| compound | space group | system | functional | remark | result |
|---|---|---|---|---|---|
| Cs2 F5 Mo1 O1 | I4mm | (100) face, 12.9 Å film | r²SCAN | - | magnetic moment per atom 0.1 μB/atom |
| Na2HgBr4 | Cmmm | neutral Hg vacancy, 28-atom cell, from the pure elements | LDA | doubtful: it includes the strain energy of another functional's geometry | formation enthalpy 3.5 eV |
| Ge3 Y5 | P63/mcm | Ge-site Ga (GaGe), 1 in 12 | vdW-DF3-opt2 | doubtful: it includes the strain energy of another functional's geometry | ΔE_sub 0.9 eV |
| Au1 Cs1 Se2 Te1 | C2/c | (001) face, 10.9 Å film | PBEsol+D3 | - | theoretical band gap 1.5 eV |
| C1 Ti1 V1 | I41md | (110) face, 8.5 Å film | PBEsol | - | surface energy γ 2.3 J/m2 |
| Rh2 Sn1 Ti1 | I4/mmm | (100) face, 8.2 Å film | r²SCAN | - | avg. NN distance rNN 2.652 Å; separation of the film's two opposite outermost atomic planes 6.755 Å; min. internuclear distance 2.564 Å |
| Ca2PbSnO6 | P21/c | (010) surface, 11.6 Å film | HSE06 | - | theoretical smallest direct gap 2.385 eV |
| Ag3Al | C2/c | - | r2SCAN+D3(BJ) | - | volume per atom 16 A^3/atom |